Simulation summary

| formula | symmetry | case | theory | net atomic charge of Re from Bader analysis, defect charge state +4 [e] | net atomic charge of Re from Bader analysis, defect charge state +3 [e] | net atomic charge of Re from Bader analysis, defect charge state +2 [e] | net atomic charge of Re from Bader analysis, defect charge state +1 [e] | net atomic charge of Re from Bader analysis, defect charge state 0 [e] |
|---|---|---|---|---|---|---|---|---|
| InAl₇N₈ | Cm, No. 8 | rhenium substitutional on indium (ReIn), ordered alloy | r2SCAN meta-GGA | 2.39 | 2.18 | 1.94 | 1.62 | 1.22 |